Within HSE06, praseodymium bismuth oxide (Pr2BiO2) (I4/mmm, No. 139) is found to have a density of states N(E) averaged over approximately E_F ± 0.2 eV of 0.130 states/eV per atom, a spin polarization near E_F of 4.64 % and a max. atomic spin moment m_s of 1.879 μB.

the L21 MnRh2Al (110) surface (8.4 Å film) was studied in PBEsol, where its density of states N(E) averaged over approximately E_F ± 0.2 eV equals 0.845 states/eV per atom, its spin polarization near E_F equals 50.59 % and its max. atomic spin moment m_s equals 3.766 μB.

The (110) facet of Ho-Au-In compound HoAu2In (Fm-3m, No. 225) (9.8 Å film) was studied in PBEsol, where its density of states N(E) averaged over approximately E_F ± 0.2 eV equals 1.422 states/eV per atom, its spin polarization near E_F equals -60.66 % and its max. atomic spin moment m_s equals 3.569 μB.

Within r2SCAN+rVV10, the (110) facet of manganese ruthenium iridium germanide (MnRuIrGe) (F-43m, No. 216) (8.5 Å film) is found to have a density of states N(E) averaged over approximately E_F ± 0.2 eV of 0.623 states/eV per atom, a spin polarization near E_F of 34.82 % and a max. atomic spin moment m_s of 4.073 μB.